{"formula": "TiSi3C4", "sg": "R3m", "case": "at 16 GPa", "xc": "HSE06 hybrid DFT", "calculated E_gap [eV]": 1.9}
{"formula": "BaRh2Sn", "sg": "R-3m", "xc": "MACE-MPA-0 (machine-learned potential)", "E_f [eV per atom]": -0.5}
{"formula": "KAg2Cl3", "sg": "Immm", "xc": "HSE06 hybrid DFT", "calculated E_gap [eV]": 2.7}
{"formula": "Cu7AgS4", "sg": "Cm", "xc": "rVV10", "ρ [g/cc]": 5.924, "⟨dNN⟩ [Å]": 2.340, "unit-cell parameter a [Å]": 14.05, "b [Å]": 3.822, "c-axis length [Å]": 7.727, "∠(a, c) of the conventional cell [°]": 113.1}
{"formula": "ilmenite-type ZnMnO3", "xc": "GAM", "atomic volume [A^3/atom]": 11}
{"formula": "Mn2Sb", "sg": "P4/nmm", "xc": "DFT (PBEsol)", "remark": "not the ground state; without LO-TO splitting", "highest optical phonon frequency at Γ [1/cm]": 266}
{"formula": "LiLa2AuO2Se2", "sg": "P-4m2", "xc": "WC", "conduction-band effective mass [m0]": 0.23}
{"formula": "RbKHgSe", "sg": "I-4m2", "xc": "r2SCAN meta-GGA", "unit-cell parameter a [Å]": 5.736, "c-axis length [Å]": 8.115, "ρ [g/cc]": 5.027, "⟨dNN⟩ [Å]": 3.513, "avg. distance from Se to its 8 NNs [Å]": 3.513}
{"formula": "CrNiIrPt", "sg": "Pmmm", "xc": "r²SCAN+rVV10", "E_f [eV per atom]": -0.2}
{"formula": "RhInBr6", "sg": "C2", "xc": "PET-OMat-S+D3(BJ) (machine-learned potential)", "E_f [eV per atom]": -0.9}
{"formula": "marcasite IrN2", "xc": "r2SCAN meta-GGA", "lowest optical phonon frequency at Γ (imaginary shown as negative) [1/cm]": 169.6}
{"formula": "RbScSe2", "sg": "R-3m", "xc": "PET-OMAD-S (machine-learned potential)", "GH [GPa]": 24.98, "Young's modulus (Voigt–Reuss–Hill average) [GPa]": 62.57, "single-crystal elastic constant C11 [GPa]": 75.31, "single-crystal elastic constant C12 [GPa]": 23.00, "single-crystal elastic constant C13 [GPa]": 25.22, "single-crystal elastic constant C33 [GPa]": 82.13}